{"formula": "uncovered (110) face of tungsten", "case": "surface W atom (bonded to 10 W, and to N of the adsorbate; 0.2 Å above the adsorbate-free surface's top heavy atom; one of 3 alike) beside intact adsorbed Hf(NMe2)4, θ = 0.88 nm⁻²", "xc": "r²SCAN+rVV10", "remark": "at best metastable, as a reacted form is lower", "shortest bond length W-W [Å]": 2.74, "longest bond length W-W [Å]": 3.25, "bond length W-N (to the adsorbate) [Å]": 2.31}